Crystal  System  Method  Remark  Tensile surface stress along the 5.08 Å in-plane lattice vector (compression negative) [N/m]  τ_⊥ (surface stress normal to the 5.08 Å cell edge, tension positive) [N/m]  Magnitude of the surface shear stress along the 5.08 Å cell edge [N/m]
isolated slab with 7 metal-atom layers built from bulk P42/nmc ZrO2 in the (001) orientation  indices in the a, b, c = 3.6, 3.6, 5.2 Å setting, adsorbate-free  r2SCAN+rVV10  not checked against measurements  1.95  1.92  0.03